{"formula": "α-quartz SiO₂(101̄0) carrying 7.6 vicinal silanols per nm² of surface", "case": "reaction O-H* + InMe3 → O-InMe2* + CH4 (first ligand exchange), periodic surface cell, 1.31 nm²", "xc": "rev-vdW-DF2//r2SCAN+rVV10", "remark": "r2SCAN+rVV10 missed its lab check on barriers", "surface reaction barrier from the adsorbed reactant, E_act [eV]": 0.30, "TS energy vs. separated reactants [eV]": -0.30, "ΔE‡_rev (adsorbed products) [eV]": 1.81, "overall barrier height, largest energy difference between any state and a later, higher one, counting desorption [eV]": 0.30}